First-principles data

Calculations on PtSbTe4 (P2/m) with r²SCAN+rVV10 yield a formation energy per atom of -0.21 eV per atom.